DFT results

Task: estimate the ωB97M-V//ωB97X-D3(BJ) result for gaseous FeEt(CO)2 (name: dicarbonyl(ethyl)iron) (remark: not checked against measurements).
Answer: adiabatic ionization potential 6.81 eV

Task: estimate the PBE0-D3(BJ)//ωB97X-D3(BJ) result for gaseous SbCl2(NEtMe) (name: dichloro(ethylmethylamido)antimony) (remark: not checked against measurements; the ion is at best metastable).
Answer: adiabatic ionization potential 7.87 eV

Q: What does ωB97M-V//ωB97X-D3(BJ) give for gaseous Zr(NCO)(NMe2)2 (name: bis(dimethylamido)(isocyanato)zirconium) (remark: not checked against measurements)?
A: The adiabatic ionization potential is 5.86 eV.